Computed values

Q: What does ωB97M-V/SMD//B3LYP-D4 give for the aqueous oxidation of the Ge-H bond of Ge(SiH3)2(OH)-H (a cluster model of SiGe) by HO2⁻ (3 further explicit waters, etchant at 1 mol/L, one-step oxidation) (remark: this method missed its lab check; the change with temperature is unreliable; probably too high, as this functional overestimates saddles with a long O-O bond; ωB97M-V's barriers for Ge and SiGe are far above those from measured etch rates)?
A: The activation free energy at 80 °C (largest rise from the reactants or any earlier minimum) is 122.8 kJ/mol and the decadic logarithm of the Eyring–Polanyi rate per bond in s⁻¹ at 80 °C with etchant at 1 mol dm⁻³ is -5.3.